elementary step SiH3CH3* → SiH2CH3* + H* on NiSi(111) (Ni/Si termination) precovered with 1.9 ethylcyclopentadienyl (EtCp) per nm², 1.54 nm² cell by rev-vdW-DF2 (remark: not checked against measurements) -> ΔE_rxn (species adsorbed separately) -1.21 eV
H-transfer step from adsorbed CH2CHCHC to the Co(0001) surface, CH2CHCHC* → CHCHCHC* + H* by RPBE//rev-vdW-DF2 (remark: not checked against measurements) -> ΔE_rxn (species adsorbed separately) -0.02 eV
the reaction Hf(N(CH3)2)3(Cp)* → Hf(cyclo[CCHCHCHCH])(N(CH3)2)3* + H* on Si-terminated HfSi(210) (axes b < c < a) by optB88-vdW//rev-vdW-DF2 (remark: this method puts whole depositions too far uphill; an adsorbate's ring lies on the surface, and has nearly left its metal) -> ΔE_rxn (species adsorbed separately) -1.05 eV
reaction AlH2(N(CH3)3)* → AlH(N(CH3)3)* + H* on Al-terminated D023-ZrAl3(110) by rev-vdW-DF2 (remark: this method puts whole depositions too far uphill) -> ΔE_rxn (species adsorbed separately) 0.16 eV
α-cristobalite SiO2(101) surface with 4.9 single silanols/nm², etch step (*O)2HfF2 + HF(g) + H2O(g) → (*O)HfF3 + *OH + H2O(g) (HF breaking the Hf-O back bond, with H2O as the proton's relay; once the site has reacted with 1 HF; Hf in place of the reacting Si atom; the site also has a dative bond to *OH), 1.63 nm² cell by r2SCAN+rVV10 (remark: not checked against measurements; the path runs on past a lower adduct) -> ΔE (separated reactants → separated products) -0.65 eV, relative energy of the adsorbed product state (separated reactants = 0) -1.20 eV, energy required to desorb the volatile reaction product 0.55 eV
amorphous As2Se3 network, reaction As-As + H2 → As-H + H-As of one molecule with one As-As bond, at one 2.54 Å bond picked for a low transition state, with the attacked As bonded to 2 Se and 1 As, and the leaving As to 2 Se and 1 As at angles of 84° and 99° to the bond by r2SCAN+rVV10 (remark: this method missed its lab check on reaction energies; a learned potential made the glass) -> reaction energy relative to the gas-phase molecule and the pristine glass (negative = exothermic) 0.76 eV
amorphous Si4O5N2 network, reaction Si-O + H2 → Si-H + H-O of one molecule with one Si-O bond, mean over 3 typical bonds by r2SCAN on r2SCAN+rVV10 geometries (remark: the same calculation in r2SCAN+rVV10 missed its lab check on reaction energies; a learned potential made the glass; at some sites the attacked bond doesn't fully break) -> reaction energy relative to the gas-phase molecule and the pristine glass (negative = exothermic) 2.15 eV
(10-10) face of AlN with no preadsorbed species, etch step COF2(g) → COF (on 1 Al and 1 N) + F (on 1 Al), with the surface's Al-N formed, and Al-N parted (COF2 breaking its C-F bond), 0.93 nm² cell by RPBE//r2SCAN+rVV10 (remark: not checked against measurements; crowded by its periodic images) -> reaction energy from separated reactants to product -4.14 eV
SiH4* → SiH3* + H* on F-precovered, Si-terminated tetragonal MoSi2(112) (9.7 F/nm²), 1.24 nm² cell by rev-vdW-DF2 (remark: not checked against measurements; the surface itself rearranges; may include a further rebuilding of the surface) -> ΔE_rxn (species adsorbed separately) -0.01 eV
the reaction O2* → 2 O* on Ru(10-15) precovered with 1.2 dmpd per nm², 1.69 nm² cell, dmpd: 2,4-dimethylpentadienyl by rev-vdW-DF2 (remark: not checked against measurements; an adsorbed state may be short-lived; it may split as it lands) -> ΔE_rxn (species adsorbed separately) -3.53 eV
the reaction HCOO* → HCO* + O* on Ir(100) by optB88-vdW//rev-vdW-DF2 (remark: not checked against measurements) -> ΔE_rxn (species adsorbed separately) 0.15 eV
elementary step NH3(ads) + O(ads) → NH2(ads) + OH(ads) on the Al-terminated (10-11) surface of Ni2Al3 by r2SCAN+rVV10//rev-vdW-DF2 (remark: not checked against measurements) -> ΔE_rxn (species adsorbed separately) -0.18 eV
dissociation of adsorbed RhCl2 into adsorbed RhCl and Cl on Al(CH3)-precovered Al/Rh-terminated RhAl(110) (6.9 Al(CH3)/nm²), 1.01 nm² cell by r2SCAN+rVV10//rev-vdW-DF2 (remark: this method puts whole depositions too far uphill; an adsorbed state may be short-lived; only a state on top of the layer, and a chemisorbed one may have been missed; the layer rearranges into a higher form than its reference, and a lower one may exist) -> ΔE_rxn (species adsorbed separately) -4.66 eV
Ta(110) whose terrace holds 7.3 F atoms per nm², etch step *TaF3 + *F → TaF4(g) (the Ta is an adatom, and takes F from the terrace), 1.23 nm² cell by r2SCAN+rVV10 (remark: not checked against measurements; the open-shell product is less sure) -> ΔE_rxn including desorption of the products 2.67 eV, energy of the desorbed gaseous product relative to its adsorbed state 2.81 eV, desorption energy of the gaseous product relative to its most stable adsorbed state found 3.66 eV
reaction CHCHCHCHCCH* + O* → CHCCHCHCCH* + OH* on the W(110) surface by optB88-vdW//rev-vdW-DF2 (remark: not checked against measurements) -> ΔE_rxn (species adsorbed separately) 0.14 eV
amorphous La2Si2O7 network, reaction La-O + HCl → La-Cl + H-O of one molecule with one La-O bond, at one 2.43 Å bond picked for a low transition state, with the attacked La bonded to 9 O, and the leaving O to 1 Si and 2 La at angles of 103° and 110° to the bond by r2SCAN on r2SCAN+rVV10 geometries (remark: the same calculation in r2SCAN+rVV10 missed its lab check on reaction energies; a learned potential made the glass; other bonds change too; the search is unsure in glasses with a metal; the molecule falls apart with no barrier; the attacked bond doesn't fully break) -> reaction energy relative to the gas-phase molecule and the pristine glass (negative = exothermic) -1.08 eV
breakdown of AlH2(CH3) already adsorbed on Al/Ru-terminated RuAl(110) into AlH2* and CH3* by rev-vdW-DF2 (remark: this method puts whole depositions too far uphill; a bond is so stretched that an adsorbate may be little more than its pieces) -> ΔE_rxn (species adsorbed separately) 0.80 eV
otherwise clean InAs(111)B-2×2, reaction C2H5* → H* + C2H4(g) (β-hydride elimination; the group's β H atom goes to a surface As atom that is bonded to its site) at two atoms of one trimer (As-C2H5 and bare As), 1.92 nm² cell by r2SCAN+rVV10 (remark: not checked against measurements; other bonds change too; the surface rearranged as it relaxed) -> overall reaction energy, products separated 1.16 eV, reaction energy to the adsorbed products, before desorption 0.94 eV, energy needed to release the adsorbed product into the gas phase 0.23 eV
fragmentation of adsorbed CHCHCHCHCH into CHCHCH and C2H2 adspecies on Al-terminated NiAl(100) by r2SCAN+rVV10//rev-vdW-DF2 (remark: not checked against measurements) -> ΔE_rxn (species adsorbed separately) -0.75 eV
otherwise clean (110)-oriented GaSb surface, reaction Cl* + H* → HCl(g) (recombinative desorption) at two top atoms that face each other across a trough (Ga-Cl and Sb-H), 1.58 nm² cell by RPBE//r2SCAN+rVV10 (remark: not checked against measurements) -> overall reaction energy, products separated 0.40 eV, reaction energy to the adsorbed products, before desorption 0.38 eV, energy needed to release the adsorbed product into the gas phase 0.02 eV
SiHN(CH2CH(CH3)(O))(CH3)2* → dmap* + SiH* on Ni(111), dmap: 1-dimethylamino-2-propoxide by rev-vdW-DF2 (remark: not checked against measurements) -> ΔE_rxn (species adsorbed separately) -0.40 eV
surface reaction SiH4(ads) + Br(ads) → SiH3(ads) + HBr(ads) on Mo(321) bearing 6.3 preadsorbed Br per nm², 1.11 nm² cell by r2SCAN+rVV10//rev-vdW-DF2 (remark: not checked against measurements; the layer rearranges into a higher form than its reference, and a lower one may exist; an adsorbed state may be short-lived; it may split as it lands) -> ΔE_rxn (species adsorbed separately) 0.71 eV
cleavage of adsorbed cyclo[CH(SiCl3)CHCHCHCH] into adsorbed cyclopentadienyl and adsorbed SiCl3 on the Si-terminated Mo5Si3(110) surface by RPBE//rev-vdW-DF2 (remark: not checked against measurements) -> ΔE_rxn (species adsorbed separately) 0.25 eV
mono-Cl-terminated Ge(111), one Cl per top-layer Ge, etch step (*Ge)GeCl3 + *Ge-Cl → *Ge-*Ge + GeCl4(g), where the two that stay were already bonded before the step (GeCl4 leaving, with a neighbour's Cl; once the site has reacted with 2 HCl), 1.25 nm² cell by r2SCAN+rVV10 (remark: this method missed its lab check on desorption; includes the strain of a crowded layer) -> ΔE_rxn including desorption of the products 0.26 eV
fluorinated α-Al2O3(0001) with 10.2 F/nm², ligand transfer F* + Al(CH3)3 → CH3* + AlF(CH3)2, which hands CH3 to a top Al atom (originally bonded to 2 O and 2 F; already with 2 CH3 in place of as many F), 1.37 nm² cell by ωB97M-V//r2SCAN+rVV10 (remark: not checked against measurements; a state may be metastable; the starting surface has a lower form) -> ΔE (separated reactants → separated products, most stable surface structure found) 1.15 eV
the reaction hfac* → CF3C(O)CC(CF3)O* + H* on Al/Cu-terminated η2-CuAl(001) (axes b < c < a), hfac: hexafluoroacetylacetonate by optB88-vdW//rev-vdW-DF2 (remark: not checked against measurements) -> ΔE_rxn (species adsorbed separately) 0.67 eV
amorphous WO3, reaction W-O + H2S → W-SH + H-O of one molecule with one W-O bond, at one 1.94 Å bond picked for a low transition state, with the attacked W bonded to 5 O, and the leaving O to 2 W at an angle of 105° to the bond by r2SCAN on r2SCAN+rVV10 geometries (remark: the same calculation in r2SCAN+rVV10 missed its lab check on reaction energies; a learned potential made the glass; other bonds change too; its cells are open ones, with large voids; the search is unsure in glasses with a metal; the attacked bond doesn't fully break; counted from a lower form of the glass) -> reaction energy relative to the gas-phase molecule and the pristine glass (negative = exothermic) -0.50 eV
O-transfer step from adsorbed CCHCH2CHCCHCO to the Pt(111) surface, CCHCH2CHCCHCO* → CCHCH2CHCCHC* + O* by r2SCAN+rVV10//rev-vdW-DF2 (remark: not checked against measurements) -> ΔE_rxn (species adsorbed separately) 0.91 eV
amorphous Al3O3N network, reaction Al-N + NH3 → Al-NH2 + H-N of one molecule with one Al-N bond, at one 2.04 Å bond picked as typical, with the attacked Al bonded to 4 O and 1 N, and the leaving N to 4 Al at angles of 108°, 117° and 124° to the bond by r2SCAN+rVV10 (remark: this method missed its lab check on reaction energies; a learned potential made the glass; other bonds change too; the search is unsure in glasses with a metal; the molecule splits at another bond first) -> reaction energy relative to the gas-phase molecule and the pristine glass (negative = exothermic) 1.79 eV
hydrogen-passivated silicon (110) surface outside the reaction site, reaction Br* + H* → HBr(g) (recombinative desorption) at two top atoms that face each other across a trough (Ge-Br and Ge-H), 1.25 nm² cell by HSE06-D3(BJ)//r2SCAN+rVV10 (remark: not checked against measurements) -> overall reaction energy, products separated 2.67 eV
(110) surface of silicon with every outermost atom terminated by a single hydrogen atom, etch step F2(g) → F (on the site's neighbour Si) + F (on the site's own Si), with the surface's Si-Si (the named bond) parted (the first reaction of F2 near the Si-Si chain bond of (*Si)(*SiH)2SiH), 1.25 nm² cell by rev-vdW-DF2//r2SCAN+rVV10 (remark: not checked against measurements) -> reaction energy from separated reactants to product -6.50 eV
reaction Si2H6* → SiH3SiH2* + H* on Si-terminated CoSi2(111) precovered with 2.7 (Cp) per nm², 1.49 nm² cell by optB88-vdW//rev-vdW-DF2 (remark: not checked against measurements; the layer rearranges into a higher form than its reference, and a lower one may exist; the search may have missed a lower arrangement of the layer) -> ΔE_rxn (species adsorbed separately) -0.78 eV